Simulation summary

H-covered Ge(001)-2×1, reaction BCl3(g) + H* → BCl2* + HCl(g) (exchange with a surface group; the two bonds swap partners) at a surface Ge atom, 2.56 nm² cell
functional: transition-state theory on HSE06-D3(BJ)//r2SCAN+rVV10
remark: not checked against measurements
log10 of the rate of crossing the barrier in s⁻¹ (from the gas at 1 Torr, per free site, 300 °C): -6.6
log10 of the rate of crossing the barrier in s⁻¹ (from the gas at 1 Torr, per free site, 400 °C): -5.2
log10 of the rate of crossing the barrier in s⁻¹ (from the gas at 1 Torr, per free site, 500 °C): -4.2
log10 of the rate constant of crossing the barrier in s⁻¹ (from the adsorbed state, 300 °C): 1.3
log10 of the rate constant of crossing the barrier in s⁻¹ (from the adsorbed state, 400 °C): 3.1
log10 of the rate constant of crossing the barrier in s⁻¹ (from the adsorbed state, 500 °C): 4.4

gaseous RuO3F, name: fluorotrioxoruthenium
functional: ωB97M-V//ωB97X-D3(BJ)
remark: not checked against measurements; unsure, as CCSD(T) disagrees; the double hybrid and the other functionals disagree
vertical ionization energy: 10.99 eV
adiabatic ionization energy: 10.62 eV
anion vertical detachment energy: 4.02 eV

SiO2(101) surface (α-cristobalite) bearing 4.9 OH/nm² as single silanols, reaction O-MoOCl3* + H2O → O-MoCl3(OH)2* (addition across a double bond; following O-H* + MoOCl4 → O-MoOCl3* + HCl; the grafted Mo is bonded to one O of the surface), 1.63 nm² cell
functional: transition-state theory on HSE06-D3(BJ)//r2SCAN+rVV10
remark: not checked against measurements; a higher saddle may lie on the way
log10 of the rate of crossing the barrier in s⁻¹ (from the gas at 1 Torr, per free site, 100 °C): -12.0
log10 of the rate of crossing the barrier in s⁻¹ (from the gas at 1 Torr, per free site, 200 °C): -9.2
log10 of the rate of crossing the barrier in s⁻¹ (from the gas at 1 Torr, per free site, 300 °C): -7.3
log10 of the rate of crossing the barrier in s⁻¹ (from the gas at 1 Torr, per free site, 400 °C): -6.0
log10 of the rate constant of crossing the barrier in s⁻¹ (from the adsorbed state, 100 °C): -11.4
log10 of the rate constant of crossing the barrier in s⁻¹ (from the adsorbed state, 200 °C): -6.3

copper (111) surface, bare before adsorption, with 27.3 × 10¹⁴ F atoms/cm² adsorbed, reaction 1/2 F2(g) → F(surface), 0.66 nm² cell
functional: RPBE//r2SCAN+rVV10
remark: r2SCAN+rVV10 missed its lab check; a rebuilt layer, which a real surface needn't reach
mean reaction energy (from zero up to this coverage): -2.19 eV
mean reaction energy (from 18.2 per nm² up to this coverage): -2.10 eV

I_Al in Al3Sc(111) (Al/Sc-terminated, site depth 4.9 Å)
functional: rev-vdW-DF2
remark: this method missed its lab check on pure metals
substitution energy (I taken from gaseous HI minus ½ H2, Al returned to solid Al): 1.87 eV

bare W(100) surface, one impact of a neutral 25 eV He atom, incident along the normal, on a line that passes 1.36 Å from W at the top and 1.23 Å from W 1.5 Å below the top, slab at 0 K, depths below the host's highest atom, negative above it
functional: r2SCAN molecular dynamics
remark: one trajectory, not a mean
distance from the projectile to its nearest atom (at 67.2 fs): 3.57 Å

InGaZnO4 quenched into the amorphous state at 3 K ps⁻¹, Ga atom (bonded to 5 O at 1.88 to 2.18 Å), defect-free, quenched sample 1
functional: r²SCAN
remark: such values missed their lab check; a learned potential made the glass; the sign means little, as η is near 1
quadrupole coupling C_Q of ⁷¹Ga: -16.5 MHz
field-gradient asymmetry η: 0.91

Al(N(CH3)2)I/Al3Ta(110) (Al termination)
functional: optB88-vdW//rev-vdW-DF2
remark: the same calculation in rev-vdW-DF2 missed its lab check
formation energy (against Al(s), CH4(g), NH3(g), HI(g) and H2(g)): -1.39 eV